DFT results

a-Al₂O₃ (7.2 OH/nm²), I atom (no bond to the surface; accepting 3 H bonds from O) of reacted HI (split into I (with no bond to the surface) and H (on O)), 0.90 nm⁻² coverage by r²SCAN+rVV10 (remark: one small patch, and a learned potential made the glass; the surface is metastable, as it has a lower form; other products may be lower) => shortest d(H···A) of the accepted O–H···A hydrogen bonds 2.27 angstrom, vertical position with respect to the top non-H surface atom prior to adsorption 0.0 angstrom